Computed values

Q: What does r2SCAN meta-GGA give for OsYPb2O6 in #12?
A: The net magnetic moment μ is 0.0 Bohr magnetons per atom.

Q: What does r2SCAN meta-GGA give for Co3WB4 in #6?
A: The formation energy is -0.2 eV per atom.

Q: What does r2SCAN meta-GGA give for WTa2Zr2C5 in #194?
A: The cell volume per atom is 12 Å³ per atom.

Task: estimate the r²SCAN+rVV10 result for KZnP in R-3m.
Answer: density 2.98 g/cc, signed distance to the hull of all other phases (positive above) 114 meV per atom and cohesive energy (E_coh) 2.52 eV per atom

Q: What does r2SCAN meta-GGA give for ditantalum silicide in #129?
A: The computed band gap Eg is 0.0 eV.
In experiments on Ta2Si (I4/mcm), the band gap is 0 eV (metallic, no gap).

Task: estimate the r²SCAN+D4 result for NH4HPI3 in #2.
Answer: density 3.27 g/cc

Q: What does r2SCAN meta-GGA give for TiLaSrO4 in #107?
A: The site magnetic moment (max.) is 0.53 μB, the saturation magnetisation μ_0M_s is 0.00 T, the absolute spin polarisation at the Fermi level is 0.0 % and the energetic preference for ferromagnetism over the lowest-lying alternative ordering is -6.5 meV per magnetic atom.

Task: estimate the DFT (PBE) result for Sn2NaCs in #15.
Answer: net magnetic moment μ 0.0 Bohr magnetons per atom

Q: What does r²SCAN+rVV10 give for Fe4Cs3F12 in #8?
A: The net magnetic moment μ is 0.5 Bohr magnetons per atom.

Q: What does r²SCAN+rVV10 give for TlMn3AlO8 in R-3m (remark: the magnetic order is undecided)?
A: The site magnetic moment (max.) is 2.54 μB, the saturation magnetisation μ_0M_s is 0.57 T and the energetic preference for ferromagnetism over the lowest-lying alternative ordering is -0.6 meV per magnetic atom.

Task: estimate the r2SCAN meta-GGA result for AuPdRbCl4 in #74.
Answer: density 4.30 g/cc, signed distance to the hull of all other phases (positive above) 86 meV per atom and cohesive energy (E_coh) 2.90 eV per atom

Q: What does r²SCAN+rVV10 give for MgNa2Te2 in #164?
A: The formation energy is -1.0 eV per atom.

Q: What does r2SCAN meta-GGA give for Bi3PtRhSb in #12 (NSP calculation)?
A: The cell volume per atom is 26 Å³ per atom.

Task: estimate the HSE06 hybrid DFT result for Ta2BaCsS6 in #5.
Answer: computed lowest direct bandgap 0.98 eV

Q: What does r2SCAN meta-GGA give for InNi4Gd in #216?
A: The cell volume per atom is 14 Å³ per atom.

Q: What does r²SCAN+U+rVV10 give for Cr2BF9 in #213?
A: The cell volume per atom is 12 Å³ per atom.

Task: estimate the DFT (PBE) result for MnTa2B2 in #127.
Answer: net magnetic moment μ 0.0 Bohr magnetons per atom

Task: estimate the r2SCAN meta-GGA result for barium manganese tungstate in #166.
Answer: net magnetic moment μ 0.0 Bohr magnetons per atom

Task: estimate the r²SCAN+U result for NiCaF5 in #12.
Answer: cell volume per atom 16 Å³ per atom

Q: What does r2SCAN meta-GGA give for SnK2Sb2Te6 in #162?
A: The density is 4.84 g/cc, the signed distance to the hull of all other phases (positive above) is 38 meV per atom, the cohesive energy (E_coh) is 2.63 eV per atom and the electronic density of states at the Fermi level N(EF) is 0.22 per eV per atom.

Q: What does r2SCAN meta-GGA give for cesium thioantimonate(V) in #36?
A: The density is 3.55 g/cc, the signed distance to the hull of all other phases (positive above) is 29 meV per atom and the cohesive energy (E_coh) is 3.14 eV per atom.

Q: What does r2SCAN meta-GGA give for MnCaC in #134?
A: The net magnetic moment μ is 0.0 Bohr magnetons per atom.

Q: What does r2SCAN meta-GGA give for Be2FeH6 in #162 (NSP calculation)?
A: The cell volume per atom is 6 Å³ per atom.

Q: What does r2SCAN meta-GGA give for tricobalt phosphide in #63?
A: The formation energy is -0.2 eV per atom.

Task: estimate the r²SCAN+U result for ReNiF6 in #87.
Answer: density 5.17 g/cc and signed distance to the hull of all other phases (positive above) -51 meV per atom

Q: What does DFT (HSE06) give for CrSbO4 in Cmmm?
A: The energy gap Eg of the HSE06 starting point for one-shot GW is 2.98 eV.

Task: estimate the r2SCAN meta-GGA result for BiKSe2 in #15.
Answer: formation energy -0.9 eV per atom

Q: What does HSE06 hybrid DFT give for Ca2MnGaO5 in Ima2?
A: The HSE06 band gap is 0.33 eV.

Q: What does r2SCAN meta-GGA give for La2InAlO6 in R-3?
A: The cell volume per atom is 12 Å³ per atom.

Task: estimate the HSE06 hybrid DFT result for Sr2ScRuO6 in C2/m.
Answer: computed lowest direct bandgap 2.28 eV

Q: What does r²SCAN+U give for V4LiO8 in #1?
A: The cell volume per atom is 9 Å³ per atom.

Task: estimate the DD-r²SCANH with spin-orbit coupling result for TiZnLi2O4 in #82.
Answer: computed band gap Eg 7.4 eV